DFT results

Q: What does r2SCAN linear response give for tetragonal Fe5As4 (I4/m) (transition: Curie)?
A: The mean-field Curie temperature from linear-response theory is 1438 K, the paramagnetic Curie temperature θ_p from linear-response theory is 1365 K, the magnon bandwidth from linear-response theory is 711 meV and the magnon stiffness (linear response) is 317 meV Å².